Simulation summary

α-cristobalite SiO2(101) with 4.9 single silanols per nm², etch step (*CH2)2(*O)SiF + H2O(g) → (*CH2)(*O)SiF(OH) + *CH3 (H2O breaking the Si-C back bond; CH2 in place of two of the site's O neighbours), 1.63 nm² cell; HSE06-D3(BJ)//r2SCAN+rVV10 (remark: r2SCAN+rVV10 missed its lab check on barriers); E(TS) − E(adsorbed state): 2.34 eV; ΔETS (relative to the separated reactants): 1.74 eV; reverse activation barrier, Ea,rev: 2.19 eV
(2×1) phase of Br-covered Si(001), reaction H2(g) + Br* → H* + HBr(g) (exchange with a surface group; the two bonds swap partners) at a surface Si atom, 2.36 nm² surface cell; ωB97M-V//r2SCAN+rVV10 (remark: not checked against measurements); barrier height referenced to the adsorbed state: 2.11 eV; energy of the transition state above the separated reactants: 2.07 eV; reverse activation barrier measured from the adsorbed final state: 1.46 eV